DFT results

Q: What does r2SCAN+rVV10 with HSE06 band edges give for C2/c SrGeO3(100) on I-42d AgAlTe2(110)?
A: The valence band lineup (SrGeO3 measured from AgAlTe2) is -2.92 eV and the conduction band lineup (SrGeO3 measured from AgAlTe2) is 0.39 eV.

Task: estimate the r2SCAN+rVV10 with HSE06 band edges result for a film of tetragonal AlGaAs2 (112) [zincblende (110)] on tetragonal AlInAs2 (100) [zincblende (110)], fit 4 (remark: not checked against measurements).
Answer: valence band lineup (AlGaAs2 measured from AlInAs2) -0.15 eV and conduction band lineup (AlGaAs2 measured from AlInAs2) 0.20 eV